Computed values

HSE06 on r2SCAN geometries predicts that an O atom (bonded to 2 In, 1 Ga and 1 Zn; 3.72 Å from the defect) at an O vacancy (charge +2; the missing O was bonded to 1 In and 3 Zn; nearest metals Zn at 2.2 Å, In at 2.2 Å, Zn at 2.4 Å, Zn at 2.5 Å and Zn at 3.3 Å) in InGaZnO4 in the amorphous phase (remark: such values missed their lab check; a learned potential made the glass) has a C_Q(¹⁷O) of 3.21 MHz.